First-principles data

LAK gives MgYPdAu (space group F-43m) a density of states within about 0.2 eV of the Fermi energy of 0.581 states/eV per atom and a Fermi velocity averaged over the Fermi surface of 6.732 10⁵ m/s.

DFT-r2SCAN gives monoclinic sodium oxide (NaO3) (space group #4) a density of states within about 0.2 eV of the Fermi energy of 1.146 states/eV per atom.

DFT-HSE06 predicts that tetragonal Ca2PtIn intermetallic (space group #123) (remark: doubtful: it relaxed to a cell whose proportions differ from the given one's by over 8%) has a density of states within about 0.2 eV of the Fermi energy of 0.382 states/eV per atom, a Fermi velocity averaged over the Fermi surface of 7.079 10⁵ m/s, a Voigt–Reuss–Hill shear modulus of 21.21 GPa, a modulus of elasticity (Hill average) of 54.52 GPa, an elastic stiffness c11 of 61.80 GPa and an elastic stiffness c12 of 31.93 GPa.

DFT-HSE06 gives tetragonal CaLaLuZn intermetallic (space group #139) a density of states within about 0.2 eV of the Fermi energy of 0.587 states/eV per atom.

SCAN+rVV10 gives Sr2NbO4 (space group I4/mmm) a density of states within about 0.2 eV of the Fermi energy of 0.409 states/eV per atom.

DFT-HSE06 predicts that orthorhombic tin zinc selenide (Sn3ZnSe4) (space group #38) (same cell size and shape as Cd3ZnSe4) has a density of states within about 0.2 eV of the Fermi energy of 0.149 states/eV per atom.

DFT-r2SCAN gives rhombohedral ordered Ga0.5In0.5As0.25Sb0.75 (space group #160) a density of states within about 0.2 eV of the Fermi energy of 0.054 states/eV per atom.

DFT-PBEsol gives orthorhombic ordered Ta0.5Nb0.5P (space group #25) (+1.5% equibiaxial strain in (010), other strain components zero) a density of states within about 0.2 eV of the Fermi energy of 0.114 states/eV per atom, a strain energy per atom of 9.730 meV atom⁻¹ and an avg. in-plane stress (+ = tension) of 6.535 GPa.

vdW-DF-C09 predicts that trigonal SrLaAg2Ga2 intermetallic (space group #164) (+2.4% uniaxial deformation along [11-20]) has a density of states within about 0.2 eV of the Fermi energy of 0.772 states/eV per atom and an applied uniaxial stress (σ > 0 for tension) of 1.942 GPa.

DFT-PBEsol gives monoclinic Cu2HgSnSTe3 (space group #8) (pressure: 1.5 GPa) a density of states within about 0.2 eV of the Fermi energy of 0.077 states/eV per atom.

TPSS predicts that tetragonal MgIr2In intermetallic (space group #123) has a density of states within about 0.2 eV of the Fermi energy of 0.295 states/eV per atom and a Fermi velocity averaged over the Fermi surface of 8.328 10⁵ m/s.

LDA (VWN) gives cubic barium zirconium niobium oxide (Ba2ZrNbO6) (space group #225) a density of states within about 0.2 eV of the Fermi energy of 0.212 states/eV per atom.

HISS gives cubic MgScAgNi intermetallic (space group #216) a density of states within about 0.2 eV of the Fermi energy of 0.514 states/eV per atom, a Fermi velocity averaged over the Fermi surface of 6.958 10⁵ m/s, a Voigt–Reuss–Hill shear modulus of 31.02 GPa, a modulus of elasticity (Hill average) of 83.31 GPa, an elastic stiffness c11 of 121.7 GPa and an elastic stiffness c12 of 71.70 GPa.

DFT (LDA) gives trigonal calcium lanthanum palladium arsenide (CaLaPd2As2) (space group #164) (+2.4% uniaxial deformation along [11-20]) a density of states within about 0.2 eV of the Fermi energy of 0.354 states/eV per atom.

optB88-vdW predicts that cubic HfFe5 intermetallic (space group #216) (pressure: 5 GPa) has a density of states within about 0.2 eV of the Fermi energy of 0.993 states/eV per atom, a spin polarization around the Fermi energy of -26.77 % and a largest single-site spin moment (m_max) of 2.725 Bohr magnetons.

DFT-PBEsol predicts that cubic Pt3Al (ε_biax = -3.6% in the (001) plane) has a density of states within about 0.2 eV of the Fermi energy of 0.636 states/eV per atom, a Fermi velocity averaged over the Fermi surface of 3.936 10⁵ m/s, a strain energy per atom of 50.31 meV atom⁻¹ and an avg. in-plane stress (+ = tension) of -16.52 GPa.

DFT-r2SCAN gives hexagonal LaGeAl (space group #187) a density of states within about 0.2 eV of the Fermi energy of 0.228 states/eV per atom, a Fermi velocity averaged over the Fermi surface of 4.461 10⁵ m/s, a product of resistivity and electron mean free path, averaged over directions of 47.59 10⁻¹⁶ Ω m², a basal-plane resistivity scaling figure of merit (ρ_0λ) of 44.50 10⁻¹⁶ Ω m² and a product of resistivity and electron mean free path along the c direction of 55.24 10⁻¹⁶ Ω m².

DFT-PBEsol gives rhombohedral hafnium titanium nitride (Hf2TiN2) (space group #160) (same cell size and shape as Hf2ZrN2) a density of states within about 0.2 eV of the Fermi energy of 0.722 states/eV per atom, a Drude ħω_p (rms average over x, y and z) of 2.714 eV, an unscreened plasma energy in the basal plane of 2.663 eV, a bare c-axis plasma frequency ω_p,c of 2.814 eV, a product of resistivity and electron mean free path, averaged over directions of 16.34 10⁻¹⁶ Ω m² and a basal-plane resistivity scaling figure of merit (ρ_0λ) of 16.16 10⁻¹⁶ Ω m².

r2SCAN+SOC predicts that Mg2Mn2Ti (space group I4/mmm) (remark: doubtful) has a density of states within about 0.2 eV of the Fermi energy of 0.587 states/eV per atom, a largest single-site spin moment (m_max) of 3.615 Bohr magnetons and a maximum absolute m_orb over all atomic sites of 0.011 Bohr magnetons.

DFT-r2SCAN predicts that tetragonal LaGa4 intermetallic (space group #139) has a density of states within about 0.2 eV of the Fermi energy of 0.324 states/eV per atom, a Drude ħω_p (rms average over x, y and z) of 5.104 eV, an unscreened plasma energy in the basal plane of 5.882 eV, a bare c-axis plasma frequency ω_p,c of 2.992 eV, a product of resistivity and electron mean free path, averaged over directions of 17.04 10⁻¹⁶ Ω m² and a basal-plane resistivity scaling figure of merit (ρ_0λ) of 13.33 10⁻¹⁶ Ω m².

TM predicts that ZrAuIn2 (space group P4/mmm) has a density of states within about 0.2 eV of the Fermi energy of 0.407 states/eV per atom and a Fermi velocity averaged over the Fermi surface of 5.832 10⁵ m/s.

DFT-r2SCAN predicts that cubic Co3Al intermetallic (space group #225) has a density of states within about 0.2 eV of the Fermi energy of 0.735 states/eV per atom, a Fermi velocity averaged over the Fermi surface of 3.612 10⁵ m/s, a spin polarization around the Fermi energy of -58.88 % and a largest single-site spin moment (m_max) of 2.082 Bohr magnetons.

DFT-r2SCAN gives orthorhombic lanthanum copper germanide (La2Cu3Ge) (space group #25) a density of states within about 0.2 eV of the Fermi energy of 0.537 states/eV per atom, a Drude ħω_p (rms average over x, y and z) of 3.131 eV and a product of resistivity and electron mean free path, averaged over directions of 21.17 10⁻¹⁶ Ω m².

DFT-PBEsol gives orthorhombic NiCuAl intermetallic (space group #38) (same cell size and shape as NiCuGa) a density of states within about 0.2 eV of the Fermi energy of 0.368 states/eV per atom.

DFT-r2SCAN gives tetragonal ytterbium palladium silicide (YbPd2Si2) (space group #139) (same cell size and shape as YbNi2Si2) (remark: doubtful: the average over energy may be far from the value at the Fermi level itself, and can even change the other way) a density of states within about 0.2 eV of the Fermi energy of 1.035 states/eV per atom.

DFT-r2SCAN predicts that hexagonal zirconium vanadium carbide (Zr2VC) (space group #187) has a density of states within about 0.2 eV of the Fermi energy of 1.002 states/eV per atom.

PBEsol+SOC predicts that Rh2Au3 (space group I4/mmm) has a density of states within about 0.2 eV of the Fermi energy of 1.268 states/eV per atom, a largest single-site spin moment (m_max) of 0.517 Bohr magnetons and a maximum absolute m_orb over all atomic sites of 0.030 Bohr magnetons.

rev-vdW-DF2 gives WMoSn (space group I4/mmm) (-1% biaxial strain in the (001) plane) a density of states within about 0.2 eV of the Fermi energy of 0.332 states/eV per atom.

DFT-HSE06 gives Sc2SnP (space group R-3m) a density of states within about 0.2 eV of the Fermi energy of 0.289 states/eV per atom, a Fermi velocity averaged over the Fermi surface of 6.378 10⁵ m/s, a Voigt–Reuss–Hill shear modulus of 44.82 GPa, a modulus of elasticity (Hill average) of 113.7 GPa, an elastic stiffness c11 of 137.6 GPa and an elastic stiffness c12 of 44.53 GPa.

DFT-HSE06 gives tetragonal K3O4Br (space group #139) a density of states within about 0.2 eV of the Fermi energy of 1.242 states/eV per atom.

DFT-r2SCAN predicts that tetragonal HfZr2Cu intermetallic (space group #123) has a density of states within about 0.2 eV of the Fermi energy of 0.758 states/eV per atom and a Fermi velocity averaged over the Fermi surface of 2.859 10⁵ m/s.

WC predicts that trigonal hafnium zirconium vanadium nitride (Hf2ZrVN4) (space group #156) (same cell size and shape as Hf2ZrTaN4) has a density of states within about 0.2 eV of the Fermi energy of 0.506 states/eV per atom.